compound; space group; case; method; density of states within about 0.4 eV of the Fermi energy [states/eV per atom]
orthorhombic Ti2WNbO8; Cmm2; neutral point defect Nb_Ti (site 2 of 2), 24-site supercell; r²SCAN; 0.376
Zn3Al2Sn3N8; Pm; neutral N vacancy (site 3 of 8), 32-atom cell; LDA; 0.140
Hf3Zr2N5; I4/mmm; O substituting for N (next to 1 Hf and 5 Zr), 1 in 25; BEEF-vdW; 0.329
Ga3B15P16O2; P3; far pair; PBEsol; 0.104